With HSE (33% exact exchange) with charged-cell correction, we obtain for ZnO with Li impurities at 10^18.3 cm⁻³, grown at 1300 °C under conditions corresponding to 1 on a scale from anion-poor (0) to anion-rich (1) an acceptor ionisation energy of 0.499 eV.
With HSE (33% exact exchange) defect energies in mass action, we obtain for InP with Mg impurities at 10^19.25 cm⁻³, grown at 1000 °C under conditions corresponding to 0.65 on a scale from anion-poor (0) to anion-rich (1) a log10 p (cm^-3) of 18.44, a log10 of the solubility limit in cm⁻³ of 19.80 and a solute supersaturation Δμ of -0.0978 eV.
With VASP (PBE+U), we obtain for the Sr-doped Ga20In16N36 layer with a thickness of 5 nm a defect level above the VBM of 0.7507 eV, a nonradiative electron capture barrier of 0.219 eV and a log₁₀ of the Shockley-Read-Hall (SRH) carrier lifetime of -7.25 s.
With PBE, we obtain for the (101) surface of YRuB2 [Pnma] a surface energy γ of 1.69 J m⁻².